formula & theory & remark & thermochemical threshold E$_{th}$(0 K) [eV] \\
\hline
gas-phase ion-pair formation e⁻ + HfCl(NMe2)3 → Hf(NMe2)3⁺ + Cl⁻ + e⁻ & r2SCAN-D4//ωB97X-D3(BJ) & not checked against measurements & 7.32 \\